We ran r2SCAN+rVV10 on rhombohedral KAg2PuCl6 in R-3, No. 148 and found that its conduction-band effective mass along c is 43 m_0.